r2SCAN+rVV10 predicts that monoclinic La₆CP₂ (P2₁/c) has a volume of 28 Å^3/atom. DD-RSH-CAM predicts that substitutional Cr on the Li site in ferroelectric LiNbO₃ (remark: further charges may be stable) has a lattice relaxation energy for electron capture by the +3 charge state of 1.27 eV, a lower bound on the HR factor for electron capture at charge +3 of 15.3 and a classical NMP barrier (e⁻ capture, initial charge state +3) of 2.48 eV. r2SCAN with spin–orbit coupling predicts that monoclinic BiTeSe₃ (P2₁/m) (remark: The undoped crystal's own electrons and holes change the coefficient by 10 μV/K or more up to 10²¹ per cm³ at 300 K, up to 10²¹ at 600 K and up to 10²¹ at 900 K, and the second set's often at heavier doping and lower temperature too. Those values, of which some even have their sign reversed, hang on the overlap, and on giving electrons and holes the same relaxation time. r2SCAN can close a real gap. HSE06 gives these bands no gap) has a Seebeck coefficient α (undoped, direction of maximum σ, T = 300 K) of 3 μV K⁻¹, a Seebeck coefficient α (undoped, direction of maximum σ, T = 600 K) of 4 μV K⁻¹, a Seebeck coeff. (intrinsic, 2nd most conductive direction, 300 K) of -7 μV K⁻¹ and a Seebeck coeff. (intrinsic, 2nd most conductive direction, 600 K) of -8 μV K⁻¹. r2SCAN+rVV10 gives orthorhombic Na₂AuSb (Cmcm) a principal component of the electric field gradient at the gold site of -40.5 ×10²¹ V/m² and an EFG asymmetry (Au) of 0.57. HSE06 with spin–orbit coupling predicts that electrons in tetragonal Nb₂Co₂GaBi (I-42d) has a thermopower at 600 K for a doping level of 1e+18 cm⁻³ of -683 μV K⁻¹, a thermopower at 600 K for a doping level of 1e+19 cm⁻³ of -485 μV K⁻¹, a thermopower at 600 K for a doping level of 1e+20 cm⁻³ of -290 μV K⁻¹ and a thermopower at 600 K for a doping level of 1e+21 cm⁻³ of -119 μV K⁻¹. r2SCAN predicts that SrCaAg (I4mm) has a ρλ product along the least favorable axis of 25.6 ×10⁻¹⁶ Ω m² and a current spin polarization of -1 %. r2SCAN gives tetragonal Ti₃MoMn₄ (P4/mmm) an energy above the hull (EAH) of 71 meV atom⁻¹. r2SCAN+rVV10 predicts that a chalcopyrite ZnSnSb₂(101)/tetragonal CdSnAs₂(101) junction, fit 2 has an interface dipole barrier of -0.22 eV. r2SCAN gives cubic BeO (F-43m) (remark: signs depend on the cell's orientation) a second-harmonic generation coefficient d14 of 0.21 pm/V. r2SCAN with spin–orbit coupling gives VFe2 (I4/mmm) a Fe orbital magnetic moment (spin quantization axis along c) of 0.048 Bohr magnetons and a μ_orb of Fe (spins ∥ a) of 0.050 Bohr magnetons. HSE06 predicts that substitutional F on the O site in monoclinic IrV₃O₉ (C2/c) (8f lattice site located at 0.1, 0.39, 0.91) (remark: further charges may be stable) has a (1+/0) donor level below the conduction band of 1.17 eV. r2SCAN+rVV10 gives orthorhombic NH₄F·NH₃ (Pca2₁) a one-dimensional rms displacement of N atoms at 0 K of 0.086 Å, a one-dimensional rms displacement of H atoms at 0 K of 0.146 Å and a one-dimensional rms displacement of F atoms at 0 K of 0.080 Å.